Within DFT-HSE06, AlGeTe3 in R-3 is found to have a calculated band gap of 1.79 eV.